low-density amorphous InGaZnO<sub>4</sub> (4.75 g/cm³), O atom (of a hydroxyl; neighbours Zn at 2.12 Å (which has 4 O), Zn at 2.13 Å (4 O), In at 2.21 Å (6 O); H at 0.996 Å; 1.0 Å from the defect) at interstitial H (charge +1; as a hydroxyl; nearest metals Zn at 2.5 Å, In at 2.6 Å, Zn at 2.6 Å, In at 2.8 Å and In at 3.0 Å) by LAK with a full core hole on r2SCAN geometries (remark: such values missed their lab check; a learned potential made the glass) → O K-edge absorption onset shift relative to the same atom without the defect 1.87 eV, O K-edge XANES centroid shift (same atom, with defect minus without) 1.19 eV